[HSE] 4H-carborundum, nearest-neighbor As_{Si}–Cl_{C} pair, on the hexagonal site of Si and the quasi-cubic site of C, net spin 1 μB at charge +3 and 0 μB at charge +2 (remark: the pair isn't bound at some charges; such barriers missed their lab check, and real ones can be far lower): classical barrier for hole capture at charge state +2 (configuration-coordinate diagram) = 0.06 eV, Marcus barrier height for hole trapping at the defect with charge +2 = 0.06 eV
[HSE] hexagonal lanthanum sesquioxide, point defect Sn_{La}, net spin 0 μB at charge -1 and 1 μB at charge -2, in a metastable form at charge -1 (remark: one charge is never the lowest (negative U); one vibration describes it poorly; from an extrapolated curve; such barriers missed their lab check, and real ones can be far lower): Eb,n (classical, CC diagram, q = -1 before capture) = 0.33 eV, Marcus barrier for electron capture in charge state -1 = 0.25 eV
[HISS] alpha-germanium, nearest-neighbor Al_{Ge}–S_{Ge} pair, net spin 1 μB at charge 0 and 0 μB at charge -1 (remark: it has rearranged away from the named sites; one vibration describes it poorly; from an extrapolated curve; such barriers missed their lab check, and real ones can be far lower): classical barrier for hole capture at charge state -1 (configuration-coordinate diagram) = 0.03 eV
[HISS] c-diindium trioxide, point defect Se_{O}, net spin 0 μB at charge +2 and 1 μB at charge +1 (remark: one charge is never the lowest (negative U); from an extrapolated curve; such barriers missed their lab check, and real ones can be far lower): Eb,n (classical, CC diagram, q = +2 before capture) = 0.12 eV, Marcus barrier for electron capture in charge state +2 = 0.12 eV
[HSE] baddeleyite (zirconium(IV) oxide), point defect Mn_{Zr}, net spin 4 μB at charge -1 and 5 μB at charge -2 (remark: such barriers missed their lab check, and real ones can be far lower): Eb,n (classical, CC diagram, q = -1 before capture) = 0.14 eV, Marcus barrier for electron capture in charge state -1 = 0.17 eV
[HSE] rutile TiO2 (space group P42/mnm), Mo on Ti's site, net spin 0 μB at charge +2 and 1 μB at charge +1 (remark: depends on the cell's size; from an extrapolated curve; such barriers missed their lab check, and real ones can be far lower): Eb,n (classical, CC diagram, q = +2 before capture) = 0.00 eV
[HISS] monoclinic HfO2 (space group P21/c), N on O's site next to N on O's site, on the O site with 3 Hf neighbours at a mean 2.08 Å and the O site with 3 Hf neighbours at a mean 2.08 Å, net spin 1 μB at charge +1 and 0 μB at charge 0 (remark: it has rearranged away from the named sites; one charge is never the lowest (negative U); the host also self-traps holes; from an extrapolated curve; such barriers missed their lab check, and real ones can be far lower): classical barrier for hole capture at charge state 0 (configuration-coordinate diagram) = 0.70 eV
[r²SCAN] wurtzite beryllium monoxide (space group P63mc), point defect H_{i}, net spin 1 μB at charge 0 and 0 μB at charge -1 (remark: one charge is never the lowest (negative U); such barriers missed their lab check, and real ones can be far lower): Eb,n (classical, CC diagram, q = 0 before capture) = 0.55 eV, Marcus barrier for electron capture in charge state 0 = 0.48 eV, classical barrier for hole capture at charge state -1 (configuration-coordinate diagram) = 0.57 eV, Marcus barrier height for hole trapping at the defect with charge -1 = 0.28 eV